Calculated properties

- TlPb6BiNiSi6O21 in R-3: r²SCAN (remark: the magnetic order is undecided) net magnetic moment 0.06 μB/atom
- GaSbSe in Pnma, carriers: holes: PBEsol, with HSE06's band energies size of the Seebeck coefficient with 10¹⁸ holes per cm³, by that model 380 μV/K, holes' density-of-states mass on HSE06's bands 0.63 mₑ